diamond cubic Si (Fd-3m), interstitial C next to interstitial C, charge -1, C2h symmetry by RPBE at r2SCAN's lattice -> mean distance from C to 3 Si neighbours (for the defect's C with the shorter distance to its nearest Si, 64-site cell, one k-point) 1.806 Å, mean distance from C to 3 Si neighbours (for the defect's C with the longer distance to its nearest Si, 64-site cell, one k-point) 1.806 Å
sinoite (Si$_2$N$_2$O), C$_\text{N}$–V$_\text{O}$, q = 0, point group C1 by r2SCAN -> mean distance from C to 3 Si neighbours (for the defect's C) 1.827 Å, net spin moment 1 μB
beta-Si$_3$N$_4$, C$_\text{N}$, 0 charge state, C_3h configuration by r2SCAN -> mean distance from C to 3 Si neighbours (for the defect's C) 1.809 Å, net spin moment 1 μB